{"compound": "oxygen vacancy (V_O) in the vicinity of the HfSiO4/Si(001) interface", "system": "7.1 Å into the amorphous HfSiO4 from interface 1, the upper (001) face of Si against HfSiO4, at a site bonded to 2 Hf + 1 Si, Fermi level at the VBM of Si, against O2 molecules", "method": "DFT-HSE06", "remark": "one site in one model; not checked against measurements", "ΔHf (q = +1) [eV]": 5.99, "ΔHf (q = 0) [eV]": 6.14}
{"compound": "β-trisilicon tetranitride", "space_group": "#176", "system": "Ti–Mg defect pair (Ti_Si–Mg_Si), charge -1, spin 1/2, about C1 symmetry, nucleus: N with 2 Si at 1.74 Å and 1 Mg at 2.02 Å, with the most spin", "method": "DFT-HSE06", "¹⁴N isotropic hyperfine coupling constant [MHz]": 23.6, "¹⁴N anisotropic hyperfine constant b (A∥ = a + 2b) [MHz]": 36.0, "¹⁴N quadrupole coupling constant e²qQ/h [MHz]": 4.95, "quadrupole asymmetry parameter": 0.70, "integrated spin magnetization in the atom's Voronoi volume [electrons]": 0.744, "net s-electron spin within the atom's projector augmented-wave sphere [electrons]": 0.018}
{"compound": "m-hafnium(IV) oxide", "system": "vacancy–Ba defect pair (V_O–Ba_Hf), O site with 3 Hf ligands, mean bond length 2.08 Å, net spin moment 0 μB when the charge is -2 and 1 μB when it is -3", "method": "DFT-r2SCAN", "remark": "a lower electronic state was found; one charge would lose its carrier to a band; such barriers missed their lab check, and real ones can be far lower", "electron capture barrier Eb (classical, CCD, initial charge state q = -2) [eV]": 0.27}
{"compound": "hydrogenated amorphous silicon carbonitride (a-SiCN:H, 21 at.% H, Si46N32C26H28 cell)", "system": "reaction Si-H + HBr → Si-Br + H2 of one molecule with one Si-H bond, one 1.5 Å bond sampled as typical, leaving H initially bonded to 1 Si, attacked Si lying 1.50 Å from its H neighbour and 1.78, 1.82 and 1.97 Å from its three C neighbours", "method": "r²SCAN on r²SCAN+rVV10 geometries", "remark": "the same calculation in r2SCAN+rVV10 missed its lab check on reaction energies; the glass is a bond-switching model; this glass's gap and easiest reactions may be those of defects", "net reaction energy (zero at infinitely separated molecule and glass, byproduct evolved as free gas, exothermic negative) [eV]": -0.64}